Computed values

| Crystal | Symmetry | Theory | Result |
|---|---|---|---|
| Na3AuIn3O8 | C2/m | r²SCAN | m*_DOS (electrons) 1.3 m₀; conduction band effective density of states N_c at 300 K 3.5e+19 cm^-3; E(next same-spin CB) − E(lowest CB) 0.73 eV; m_h* 4.5 m₀; effective hole mass for density of states calculations 7.9 m₀; hole effective density of states (Nv) at 300 K 5.6e+20 cm^-3 |
| Cs3InAs2 | Ibam | r2SCAN + spin-orbit coupling | r2SCAN E_g w/ SOC 0.89 eV |